Relaxed structures from a DFT study of the N vacancy at the perfect basal screw dislocation in AlN (P63mc)

They can include metastable forms and reference structures, such as a clean host or a free molecule. Learned potentials proposed many of the starting structures, and made any amorphous part.

The defect in the dipole's cell (Al288N287, charge -2, net moment 1 μB), relaxed in r2SCAN:
575
Lattice="16.2484 -14.9327 1.5532 16.1962 14.9327 -1.5536 0 0 12.4276" pbc="T T T"
N 22.711 7.245 -0.736
Al 10.125 7.759 -0.582
Al 20.92 7.785 -0.505
N 20.927 9.682 -0.472
N 20.94 4.746 -0.385
Al 11.94 5.276 -0.373
N 11.921 7.171 -0.428
N 17.314 7.185 -0.369
Al 15.523 7.769 -0.356
N 15.521 9.665 -0.36
Al 11.918 10.251 -0.444
Al 17.316 10.254 -0.361
N 15.535 4.69 -0.268
Al 17.329 5.286 -0.283
N 17.312 12.151 -0.295
Al 15.516 12.741 -0.268
Al 20.952 2.84 -0.176
N 11.926 2.184 -0.145
N 17.335 2.206 -0.066
Al 15.545 2.791 -0.1
N 15.57 -0.291 0.147
Al 17.365 0.309 0.146
Al 29.075 2.802 0.136
Al 11.962 0.283 0.172
N 3.773 2.188 0.18
N 25.494 2.229 0.153
N 17.363 -2.777 0.328
Al 15.572 -2.188 0.286
N 20.977 -0.272 0.259
N 11.972 -2.79 0.359
Al 20.975 -2.168 0.443
N 10.201 -0.315 0.355
Al 22.753 0.404 0.389
Al 10.18 -2.203 0.497
Al 7.442 2.774 0.523
Al 25.496 5.353 0.503
N 10.178 -5.244 0.59
N 7.439 4.668 0.591
Al 22.763 -4.667 0.665
N 22.753 -2.776 0.662
Al 23.79 2.986 0.834
N 23.718 4.891 0.768
Al 23.648 7.74 0.823
N 26.376 -5.28 0.949
Al 6.536 -4.688 0.907
N 6.52 -2.781 0.945
Al 9.224 5.259 0.963
N 9.212 7.155 0.953
Al 26.37 -2.169 1.067
N 20.007 7.21 1.064
Al 12.828 7.765 1.131
N 12.826 9.657 1.115
Al 20.019 10.243 1.106
N 28.165 -2.79 1.198
Al 4.728 -2.216 1.162
N 26.392 -0.285 1.199
N 9.176 2.174 1.248
N 12.845 4.681 1.206
Al 20.018 5.313 1.173
N 14.621 7.177 1.199
Al 18.219 7.775 1.174
N 18.216 9.672 1.184
Al 14.617 10.254 1.194
Al 6.479 0.306 1.298
N 18.229 4.701 1.273
Al 14.637 5.28 1.269
N 14.615 12.149 1.269
Al 18.217 12.732 1.266
N 4.717 -0.315 1.365
N 31.768 -0.295 1.428
Al 28.156 0.309 1.383
Al 12.842 2.787 1.392
Al 1.109 0.295 1.453
N 14.627 2.195 1.463
N 20.072 2.221 1.457
Al 18.271 2.799 1.461
N 14.667 -12.735 1.646
Al 18.241 -12.144 1.69
N 12.88 -0.302 1.74
N 18.279 -0.282 1.724
Al 14.662 0.297 1.68
N 28.175 2.207 1.662
N 18.26 -10.245 1.835
Al 14.675 -9.648 1.831
Al 20.086 0.331 1.786
Al 4.681 2.792 1.777
Al 26.377 2.814 1.78
N 12.89 -10.231 1.869
Al 20.05 -9.651 1.932
N 14.672 -7.751 1.906
Al 18.262 -7.163 1.94
N 18.267 -5.27 1.94
Al 14.671 -4.679 1.92
N 14.669 -2.784 1.852
Al 12.877 -2.198 1.888
Al 18.276 -2.18 1.875
Al 9.223 0.258 1.901
N 6.434 2.159 1.939
N 20.052 -7.761 2.032
Al 12.875 -7.16 1.965
N 12.878 -5.266 1.987
Al 20.065 -4.673 2.028
N 20.06 -2.78 1.989
N 26.39 4.716 2.015
N 9.28 -7.689 2.113
N 9.241 -2.783 2.091
N 23.668 -0.259 2.095
Al 6.506 5.256 2.134
N 23.674 -5.284 2.238
Al 9.251 -4.691 2.17
Al 23.655 -2.148 2.241
Al 23.668 -7.179 2.257
N 7.458 -5.269 2.432
Al 22.739 5.21 2.417
N 22.723 7.167 2.392
Al 25.46 -4.672 2.486
Al 7.454 -2.209 2.49
Al 10.126 7.753 2.521
N 25.448 -2.779 2.577
N 10.155 4.669 2.564
Al 20.936 7.741 2.609
N 20.933 9.656 2.637
N 3.813 -2.789 2.717
N 7.501 -0.31 2.705
N 20.898 4.77 2.725
Al 11.941 5.275 2.731
N 11.923 7.169 2.677
N 17.316 7.185 2.737
N 15.521 9.664 2.745
Al 11.918 10.247 2.662
Al 17.316 10.253 2.747
Al 29.063 -2.187 2.78
Al 25.411 0.335 2.768
Al 10.153 2.784 2.788
N 15.534 4.691 2.837
Al 17.332 5.285 2.821
Al 15.524 7.767 2.75
N 17.312 12.149 2.812
Al 15.516 12.74 2.837
N 29.071 -0.293 2.927
N 2.019 -0.301 2.979
Al 3.803 0.295 2.969
Al 30.851 0.299 2.999
N 11.927 2.183 2.959
N 17.319 2.204 3.019
Al 15.538 2.792 2.996
Al 21.011 2.832 3.013
N 17.342 -12.74 3.219
Al 15.55 -12.144 3.225
N 15.567 -0.294 3.249
Al 17.362 0.307 3.246
Al 11.962 0.281 3.276
N 3.772 2.187 3.287
N 25.549 2.184 3.331
Al 23.621 2.726 3.331
Al 29.038 2.79 3.256
N 15.569 -10.245 3.372
Al 17.358 -9.653 3.396
N 17.36 -2.785 3.427
Al 15.572 -2.191 3.391
N 20.966 -0.303 3.396
N 20.958 -10.244 3.485
Al 11.976 -9.645 3.452
N 17.36 -7.759 3.48
N 11.974 -7.743 3.522
Al 15.567 -7.166 3.465
N 15.57 -5.271 3.474
Al 11.969 -4.689 3.55
Al 17.365 -4.678 3.484
N 11.971 -2.796 3.465
N 10.201 -0.318 3.46
Al 20.962 -7.177 3.605
N 20.966 -5.287 3.595
Al 10.178 -2.207 3.603
Al 20.968 -2.187 3.558
Al 7.443 2.773 3.629
Al 25.444 5.254 3.632
Al 10.173 -7.159 3.673
N 10.175 -5.259 3.711
Al 22.765 0.369 3.69
N 7.44 4.668 3.698
N 22.753 -7.782 3.783
Al 22.759 -4.683 3.769
N 22.748 -2.799 3.775
N 23.684 4.654 3.947
Al 23.64 7.723 3.926
Al 6.535 -4.699 4.014
N 26.377 -5.288 4.05
N 6.52 -2.789 4.054
Al 9.225 5.258 4.07
N 9.213 7.154 4.061
Al 26.366 -2.185 4.178
N 20.008 7.197 4.192
Al 12.828 7.762 4.237
N 12.827 9.653 4.221
Al 20.024 10.231 4.209
N 28.166 -2.797 4.305
Al 4.729 -2.218 4.269
N 26.38 -0.311 4.324
N 12.843 4.68 4.312
Al 20.015 5.296 4.285
N 14.622 7.176 4.305
Al 18.221 7.768 4.284
N 18.219 9.667 4.291
Al 14.619 10.251 4.3
Al 6.48 0.306 4.403
N 9.177 2.174 4.353
N 18.214 4.705 4.389
Al 14.636 5.279 4.374
N 14.619 12.145 4.375
Al 18.22 12.728 4.372
N 4.718 -0.317 4.472
N 31.768 -0.296 4.531
Al 28.137 0.303 4.497
Al 12.84 2.786 4.497
Al 1.11 0.293 4.559
N 14.624 2.194 4.565
N 19.946 2.19 4.56
Al 18.208 2.802 4.561
N 14.647 -12.735 4.759
Al 18.239 -12.145 4.797
N 12.877 -0.305 4.845
N 18.239 -0.305 4.83
Al 14.659 0.294 4.783
N 28.141 2.2 4.804
N 18.259 -10.246 4.943
Al 14.663 -9.656 4.94
Al 20.034 0.312 4.881
Al 4.682 2.792 4.883
Al 26.312 2.791 4.938
N 12.875 -10.241 4.984
Al 20.049 -9.653 5.039
N 14.668 -7.758 5.015
Al 18.257 -7.171 5.046
N 18.258 -5.281 5.046
Al 14.668 -4.684 5.026
N 14.667 -2.789 4.957
Al 12.874 -2.201 4.993
Al 18.263 -2.195 4.98
Al 9.223 0.258 5.006
N 6.435 2.159 5.045
N 20.051 -7.763 5.139
Al 12.87 -7.17 5.074
N 12.876 -5.274 5.096
Al 20.056 -4.696 5.131
N 20.04 -2.816 5.091
N 9.253 -7.759 5.228
N 9.239 -2.786 5.199
N 26.374 4.689 5.157
Al 6.506 5.256 5.242
N 23.672 -5.29 5.348
Al 9.247 -4.694 5.279
N 23.711 -0.391 5.276
Al 23.667 -7.185 5.364
Al 23.672 -2.236 5.367
N 7.456 -5.285 5.541
Al 22.744 5.173 5.534
N 22.73 7.126 5.503
Al 25.469 -4.701 5.596
Al 7.454 -2.207 5.595
Al 10.128 7.747 5.632
N 25.466 -2.822 5.693
N 10.155 4.669 5.671
Al 20.944 7.739 5.716
N 20.94 9.651 5.745
N 3.815 -2.798 5.823
N 7.501 -0.31 5.81
N 20.924 4.686 5.832
Al 11.941 5.273 5.839
N 11.925 7.166 5.785
N 17.313 7.184 5.848
Al 11.923 10.241 5.77
Al 29.068 -2.194 5.883
Al 25.399 0.286 5.891
Al 10.153 2.783 5.895
N 15.525 4.69 5.947
Al 17.321 5.287 5.931
Al 15.523 7.767 5.858
N 15.522 9.662 5.853
Al 17.319 10.249 5.853
N 17.315 12.146 5.919
Al 15.52 12.737 5.943
N 29.08 -0.301 6.028
N 2.022 -0.304 6.084
Al 3.804 0.295 6.074
Al 30.857 0.295 6.102
N 11.927 2.183 6.066
N 17.29 2.198 6.138
Al 15.519 2.791 6.108
Al 20.875 2.767 6.074
N 22.477 2.003 6.156
N 17.34 -12.741 6.325
Al 15.548 -12.146 6.328
N 15.552 -0.3 6.359
Al 11.962 0.281 6.382
Al 17.342 0.3 6.352
N 3.774 2.187 6.393
Al 29.051 2.792 6.355
N 15.567 -10.247 6.478
Al 17.356 -9.655 6.503
N 17.354 -2.792 6.538
Al 15.566 -2.195 6.498
N 20.885 -0.378 6.49
N 25.405 2.179 6.513
N 20.958 -10.243 6.593
Al 11.959 -9.659 6.564
N 11.962 -7.755 6.63
N 17.358 -7.761 6.59
Al 15.564 -7.168 6.571
N 15.567 -5.274 6.581
Al 17.362 -4.683 6.591
N 11.968 -2.8 6.572
N 10.201 -0.317 6.566
Al 20.959 -7.179 6.714
N 20.959 -5.289 6.707
Al 11.964 -4.695 6.654
Al 10.178 -2.205 6.708
Al 20.938 -2.236 6.66
Al 22.656 0.261 6.651
Al 7.444 2.774 6.737
Al 10.157 -7.182 6.772
N 10.169 -5.275 6.814
N 7.44 4.668 6.806
Al 25.441 5.258 6.751
N 22.753 -7.781 6.893
Al 22.756 -4.7 6.886
N 22.733 -2.82 6.899
Al 23.641 7.734 7.027
Al 6.536 -4.694 7.117
N 23.666 4.668 7.118
N 26.381 -5.296 7.166
N 6.521 -2.788 7.159
Al 23.65 2.757 7.223
Al 9.225 5.257 7.179
N 9.214 7.152 7.171
Al 26.381 -2.198 7.28
N 20.015 7.18 7.29
Al 12.828 7.761 7.346
N 12.83 9.652 7.331
Al 20.024 10.237 7.313
N 28.176 -2.803 7.413
Al 4.729 -2.217 7.374
N 26.408 -0.317 7.424
N 12.841 4.681 7.421
Al 20.024 5.277 7.382
N 14.621 7.176 7.414
Al 18.224 7.763 7.388
N 18.223 9.663 7.397
Al 14.621 10.25 7.407
Al 6.48 0.308 7.509
N 9.178 2.175 7.461
N 18.217 4.701 7.493
Al 14.632 5.28 7.484
N 14.624 12.143 7.482
Al 18.22 12.729 7.479
N 4.719 -0.316 7.578
N 31.775 -0.299 7.635
Al 28.162 0.292 7.597
Al 12.836 2.786 7.608
Al 1.115 0.293 7.663
N 14.617 2.194 7.681
N 19.928 2.189 7.681
Al 18.188 2.798 7.673
N 14.653 -12.738 7.865
Al 18.242 -12.144 7.901
N 18.224 -0.306 7.942
Al 14.654 0.293 7.893
N 28.16 2.194 7.9
N 18.261 -10.246 8.048
Al 14.664 -9.654 8.045
N 12.873 -0.306 7.953
Al 20.012 0.305 7.973
Al 4.683 2.793 7.99
Al 26.373 2.8 8.037
N 12.878 -10.241 8.091
Al 20.051 -9.652 8.147
N 14.665 -7.756 8.122
Al 14.667 -4.684 8.133
N 14.665 -2.789 8.066
Al 12.872 -2.202 8.099
Al 18.253 -2.196 8.089
Al 9.224 0.261 8.113
Al 12.867 -7.169 8.176
Al 18.258 -7.169 8.154
N 12.874 -5.274 8.2
N 18.258 -5.278 8.156
Al 20.055 -4.692 8.248
N 20.035 -2.808 8.22
N 6.435 2.16 8.152
N 9.247 -7.762 8.341
N 20.051 -7.761 8.25
N 9.24 -2.784 8.304
N 23.713 -0.325 8.307
N 26.389 4.696 8.261
Al 6.506 5.257 8.349
Al 9.249 -4.691 8.38
Al 23.669 -7.185 8.476
N 23.676 -5.291 8.461
Al 23.673 -2.199 8.455
N 7.457 -5.28 8.642
N 22.727 7.173 8.613
Al 25.468 -4.692 8.703
Al 7.455 -2.203 8.7
Al 22.731 5.26 8.673
Al 10.127 7.754 8.74
N 25.462 -2.803 8.795
N 10.155 4.669 8.78
Al 20.933 7.756 8.821
N 20.936 9.662 8.85
N 3.815 -2.794 8.927
N 7.503 -0.307 8.915
N 20.931 4.707 8.94
Al 11.94 5.275 8.948
N 11.923 7.169 8.894
Al 11.923 10.244 8.877
Al 29.076 -2.196 8.99
Al 25.436 0.288 8.975
N 22.653 2.167 9.027
Al 10.152 2.784 9.005
Al 17.324 5.288 9.038
N 17.314 7.184 8.953
Al 15.522 7.768 8.965
N 15.522 9.663 8.961
Al 17.318 10.25 8.959
N 17.314 12.147 9.025
N 29.095 -0.302 9.131
Al 20.913 2.794 9.141
N 15.528 4.691 9.054
Al 15.519 12.738 9.052
N 2.022 -0.303 9.192
Al 3.804 0.297 9.181
Al 30.87 0.296 9.206
N 11.927 2.184 9.177
Al 15.521 2.792 9.221
N 17.295 2.201 9.256
N 17.348 -12.742 9.43
Al 15.559 -12.143 9.429
N 15.552 -0.297 9.469
Al 11.962 0.283 9.492
Al 17.341 0.304 9.465
N 3.775 2.188 9.499
Al 29.081 2.8 9.45
N 15.573 -10.244 9.581
Al 17.361 -9.651 9.609
Al 15.564 -2.192 9.607
N 20.939 -0.303 9.581
N 25.427 2.206 9.578
N 20.959 -10.243 9.7
Al 11.972 -9.645 9.667
N 17.36 -7.757 9.698
N 11.965 -7.744 9.736
Al 15.567 -7.164 9.676
N 15.568 -5.27 9.688
Al 17.362 -4.677 9.701
N 11.97 -2.795 9.679
N 17.353 -2.785 9.651
N 10.201 -0.314 9.673
Al 22.706 0.352 9.698
Al 20.963 -7.172 9.823
N 20.968 -5.279 9.817
Al 11.968 -4.688 9.758
Al 10.18 -2.201 9.813
Al 20.96 -2.192 9.763
Al 7.443 2.775 9.845
Al 10.163 -7.165 9.874
N 10.172 -5.263 9.915
N 7.44 4.669 9.912
Al 25.459 5.299 9.852
N 22.754 -7.78 10.001
Al 22.762 -4.676 9.991
N 22.747 -2.786 9.994
Al 23.649 7.783 10.131
Al 6.535 -4.683 10.219
N 23.681 4.724 10.208
N 26.38 -5.287 10.272
N 6.52 -2.779 10.262
Al 23.694 2.824 10.343
Al 9.224 5.26 10.286
N 9.213 7.156 10.277
Al 26.387 -2.188 10.383
N 20.008 7.193 10.391
N 12.828 9.656 10.439
Al 20.018 10.249 10.419
N 28.178 -2.799 10.518
Al 4.728 -2.211 10.479
N 26.424 -0.305 10.511
N 12.844 4.681 10.529
Al 20.019 5.294 10.49
N 14.621 7.177 10.521
Al 12.827 7.765 10.454
Al 18.219 7.77 10.495
N 18.22 9.668 10.504
Al 14.619 10.252 10.515
Al 6.48 0.309 10.617
N 9.176 2.174 10.569
N 18.224 4.703 10.597
Al 14.635 5.28 10.592
N 14.619 12.147 10.59
Al 18.217 12.734 10.586
N 4.718 -0.312 10.685
N 31.774 -0.297 10.746
Al 28.18 0.299 10.696
Al 12.84 2.787 10.718
Al 1.114 0.295 10.772
N 14.625 2.196 10.794
N 19.996 2.217 10.763
Al 18.225 2.801 10.772
N 14.67 -12.737 10.965
Al 18.244 -12.143 11.008
N 18.255 -0.29 11.044
Al 14.658 0.296 11.005
N 28.197 2.201 10.982
Al 14.676 -9.647 11.149
N 12.876 -0.303 11.062
Al 20.046 0.33 11.087
Al 4.681 2.793 11.097
Al 26.43 2.831 11.094
N 12.893 -10.234 11.188
N 18.262 -10.244 11.155
N 14.671 -7.75 11.227
Al 14.671 -4.678 11.24
N 14.667 -2.784 11.176
Al 12.874 -2.198 11.208
Al 18.265 -2.184 11.195
Al 9.224 0.258 11.222
Al 20.052 -9.649 11.253
Al 12.876 -7.158 11.28
Al 18.262 -7.161 11.261
N 12.878 -5.265 11.305
N 18.266 -5.267 11.262
N 20.052 -2.778 11.319
N 6.434 2.161 11.259
N 26.417 4.726 11.34
N 20.053 -7.758 11.356
N 9.252 -7.729 11.443
Al 20.063 -4.672 11.353
N 9.242 -2.772 11.408
N 23.731 -0.278 11.386
Al 9.255 -4.673 11.483
Al 6.505 5.258 11.455
Al 23.669 -7.177 11.581
N 23.676 -5.281 11.563
Al 23.679 -2.162 11.557
N 7.463 -5.247 11.744
Al 22.726 5.354 11.736
Al 25.466 -4.677 11.808
Al 7.454 -2.204 11.808
N 25.462 -2.786 11.895
N 10.155 4.669 11.886
N 3.813 -2.785 12.032
N 7.501 -0.307 12.024
N 22.687 2.22 11.997
Al 29.07 -2.19 12.1
Al 25.465 0.328 12.057
Al 10.152 2.784 12.111
N 29.085 -0.296 12.244
N 2.019 -0.3 12.301
Al 3.803 0.297 12.289
Al 30.863 0.298 12.317
N 17.348 -12.74 12.537
Al 15.561 -12.141 12.539
N 15.575 -10.242 12.689
Al 17.362 -9.649 12.716
N 20.958 -10.243 12.806
Al 11.994 -9.628 12.766
N 17.362 -7.755 12.803
N 11.977 -7.731 12.838
Al 15.569 -7.161 12.784
N 15.572 -5.266 12.795
Al 17.367 -4.671 12.807
Al 20.963 -7.168 12.928
N 20.97 -5.274 12.919
Al 11.973 -4.682 12.867
Al 10.178 -7.139 12.976
N 22.753 -7.779 13.105
